Calculated properties

* alpha-quartz silica, complex of gallium at the silicon position and sulfur at the oxygen position, charge +1, atom: S with 1 O at 1.65 Å, 1 Si at 2.25 Å and 1 Ga at 2.34 Å, part of the defect: r²SCAN ΔSCF (remark: such values missed their lab check, which had only other elements) ΔEB(S 2p) relative to S_O (q = 0) 3.82 eV, initial-state component of the S 2p XPS chemical shift, referenced to sulfur substituting for oxygen in the 0 charge state 4.14 eV, final-state relaxation contribution to the S 2p BE shift (reference: S on the O sublattice at charge 0) -0.32 eV
* O vacancy in a-InGaZnO4 (quench rate 270 K/ps), N = 168 atoms, sample 1: HSE06 hybrid DFT (remark: a learned potential made the glass; not checked against measurements; the highest saddle's energy is only estimated; corrected for the glass's own relaxation) effective long-range hopping barrier with the deepest site as energy zero, charge +2 1.66 eV
* bare Mo(110) slab, reaction [CH3S]* + MoO2Cl2 → Cl* + [CH3S]MoO2Cl at a full inhibitor layer of methanethiol (bound by MeSH → CH3S* + ½ H2; 7.8 per nm²), 1.54 nm² of surface per supercell: optB88-vdW//r²SCAN+rVV10 (remark: not checked against measurements; an unconfirmed saddle; the adsorbed precursor is ionized, so this holds only at about one per cell) barrier height measured from the adsorbed state 1.86 eV
* amorphous HfO2 bearing 6.7 OH groups per square nanometer, Zr atom (bonded to 4 Cl, and to 2 O of the surface) of intact adsorbed ZrCl4, at a coverage of 0.84/nm²: PBEsol ΔSCF on r²SCAN+rVV10 geometries (remark: not checked against measurements; one small patch, and a learned potential made the glass; a bond of the surface opens; less sure for a transition metal in a compound) ΔBE(Zr 3d5/2) vs. gas-phase ZrCl4 (reference Zr bonded to 4 Cl) -2.61 eV
* a free-standing (-111) film of 2 cation layers cut from monoclinic (P21/c) Hf0.5Zr0.5O2, Hf and Zr in alternate planes, in-plane lattice relaxed, with areas as cut, bare: r²SCAN+rVV10 (remark: not checked against measurements) average bond length of 2-fold coordinated O at the surface with the higher vacuum level 1.96 Å, ⟨q_Bader⟩ of O bound to 2 cations at the higher-E_vac surface -1.21 e, average bond length of 3-fold coordinated O at the surface with the higher vacuum level 2.12 Å, ⟨q_Bader⟩ of O bound to 3 cations at the higher-E_vac surface -1.33 e, average bond length of 4-fold coordinated O at the surface with the higher vacuum level 2.17 Å, ⟨q_Bader⟩ of O bound to 4 cations at the higher-E_vac surface -1.35 e
* the gas-phase dissociative electron attachment e⁻ + Ti(CH2SiMe3)Cl3 → TiCl3⁻ + CH2SiMe3: B2GP-PLYP-D3(BJ)//ωB97X-D3(BJ) (remark: not checked against measurements) minimum energy thermochemically required for the reaction at 0 K 0.59 eV
* Cu_6 on bare Ge(100)-p(2×2) featuring buckled surface dimers, no passivation, best structure from the search, no reaction with the substrate: rev-vdW-DF2 (remark: the same calculation in r2SCAN+rVV10 missed its lab check; an atom lies within the surface; may include a change of the surface itself; includes the cost of raising sunken adatoms to the surface) energy required to detach a single atom from the cluster onto the bare surface as an isolated adatom 0.54 eV
* aqueous [Hf(C3H2O4)(OH)4]²⁻ ion, octahedral, singlet, ligand bound by 2 carboxyl O; ligand, in any protonation state: malonate: B3LYP-D4/C-PCM with no outer waters O–H distance for the bond involving the most positive hydrogen atom 0.966 Å, ZPE 265.9 kJ/mol, coordination number of hafnium 6
* clean α-Al2O3(0001) slab, Ga atom (bonded to 3 C, and to O of the surface) of intact adsorbed GaEt3, at a coverage of 0.73/nm²: HSE06 ΔSCF on r²SCAN+rVV10 geometries (remark: not checked against measurements; at best metastable, as a reacted form is lower) core-level Ga 2p3/2 binding-energy shift (relative to Ga bonded to 3 C in gaseous GaEt3) -0.39 eV
* (2×1)-reconstructed Si(100) carrying one F on every dimer atom, etch step (*Si)2(*SiF)Si• + CF4(g) → (*Si)2(*SiF)SiF + CF3(g) (the dangling bond taking F from CF4), periodic surface cell, 1.18 nm² in area: HSE06-D3(BJ)//r²SCAN+rVV10 (remark: not checked against measurements) adsorption energy before reaction (negative if bound) -0.16 eV, ΔE_rxn (separated reactants → separated products) -0.04 eV, reaction energy to the adsorbed products, referenced to the separated reactants, excluding desorption -0.21 eV, reaction energy of the product desorption step 0.16 eV
* oxygen-assisted activation H2* + O* → OH* + H* on Ru(0001) precovered with 7.9 O per nm², slab area 1.02 × 10⁻¹⁴ cm² per cell: harmonic transition-state theory on RPBE//rev-vdW-DF2 200 °C forward rate constant per site at unit coverages, log10(k/s⁻¹) 5.2, 300 °C forward rate constant per site at unit coverages, log10(k/s⁻¹) 6.5, 400 °C forward rate constant per site at unit coverages, log10(k/s⁻¹) 7.4, common logarithm of the rate constant of the back reaction in s⁻¹ per site, at 300 °C and unit coverages 5.3
* fluorinated β-Ga2O3(010), with 2.9 terminal F and 8.7 bridging F per nm², surface Ga atom (bonded to 3 O and F; 3.0 Å below the surface's top heavy atom; one of 4 alike): PBEsol ΔSCF on r²SCAN+rVV10 geometries (remark: its lab check passed, but had no case like this; the surface is metastable, as it has a lower form; its calibration, in a metal, may not carry over) EB(Ga 2p3/2) (E_vac = 0, calibrated to one experimental line) 1124.68 eV
* Ir(EtCp) adsorbed on Si-terminated IrSi(011) (axes b < a < c): rev-vdW-DF2 d(Ir_ads–Si_surf), shortest 2.34 Å, d_min(Ir_ads-Ir_surf) 2.79 Å, longest C-C bond length in the adsorbate 1.53 Å, longest iridium-carbon bond length in the adsorbate 2.25 Å
* gas-phase dissociation InMeI2 → InI2 + CH3: CCSD(T)//ωB97X-D3(BJ) (remark: not checked against measurements) BDE at 0 K 2.52 eV
* MoO2Cl2 on the wurtzite ZnO (10-10) surface, bare, undissociated, 0.75 molecules/nm²: r²SCAN+rVV10 (remark: partly dissociated, with a bond stretched by over 18%; at best metastable, as a reacted form is lower in r2SCAN+rVV10) length of the shortest adsorbate-to-surface Cl-Zn bond 2.25 Å, length of the shortest adsorbate-to-surface O-Zn bond 1.98 Å, length of the shortest adsorbate-to-surface Mo-O bond 1.91 Å, largest-magnitude change in Mo-Cl bond length on adsorption (signed) 0.477 Å, largest-magnitude change in Mo-O bond length on adsorption (signed) 0.067 Å
* amorphous In-Ga-Zn-O (In:Ga:Zn = 3:1:1), H atom (neighbours Zn at 1.70 Å (which has 4 O), Zn at 2.04 Å (4 O); nearest O at 2.28 and 2.31 Å) with the most spin in its sphere at interstitial H (charge 0; as H on metal; nearest metals Zn at 1.7 Å, Zn at 2.0 Å, In at 2.9 Å, In at 3.0 Å and In at 3.2 Å): LAK on r²SCAN geometries (remark: a learned potential made the glass; the structure isn't a minimum in HSE06; this form is never the stable one in HSE06) local s spin magnetization inside the PAW sphere 0.243 electrons